Cu2ZnIn2Se2S3 in Cm
functional: PBEsol+D3(BJ)
remark: doubtful: it includes the strain energy of another functional's geometry
energy of mixing from Cu2ZnIn2S5 and Cu2ZnIn2Se5 in the Cm structure: 2.598 meV/atom

YTi2Rh3 in P4/mmm, tetragonal
functional: HSE06 hybrid DFT
lowest optical phonon at the zone centre (negative if imaginary): 72.86 cm⁻¹

Sc2AlN3 in I4/mmm, tetragonal, at 3 GPa
functional: GAM
remark: without LO-TO splitting
highest zone-center phonon frequency: 695 cm-1

zinc-blende BeS in F-43m, -2% uniaxial strain along [001]
functional: M06-SX
computed band gap: 3.94 eV
experiment: unstrained BeS (F-43m): band gap 5.5 eV

BaAg2SiSe4 in I222
functional: DFT-LDA
formation energy: -0.75 eV/atom

PtZn3 in I4/mmm, tetragonal
functional: HSE03+SOC
density of states within about 0.2 eV of the Fermi level: 0.189 states/eV per atom
mean Fermi velocity: 10.41 10⁵ m/s

In2ZrF6 in P-3m1, trigonal, under biaxial strain of -2.4% in the (0001) plane
functional: HSE06+BSE
binding energy of the lowest direct exciton: 0.705 eV
energy of the lowest bright exciton: 3.511 eV
refractive index at 589 nm with excitons: 2.264

AuGaSe2 in C2/m, monoclinic
functional: PET-OMat-S (machine-learned potential)
volume: 24.9 Å³/atom

MgCdO2 in I-42d
functional: r2SCAN meta-GGA
remark: without LO-TO splitting
highest zone-center phonon frequency: 550 cm-1

KCaBN2 in I-4m2, tetragonal
functional: PET-OMAD-S (machine-learned potential)
remark: without LO-TO splitting
highest zone-center phonon frequency: 1644 cm-1

AuCuCoSn in P3m1, at 15 GPa
functional: DFT-LDA
volume: 14.7 Å³/atom

LuTiNO2 in I212121, orthorhombic
functional: PBEsol+DMFT
largest lasting moment of a d shell in the paramagnet: 0.035 μB
largest instantaneous moment of a d shell: 1.252 μB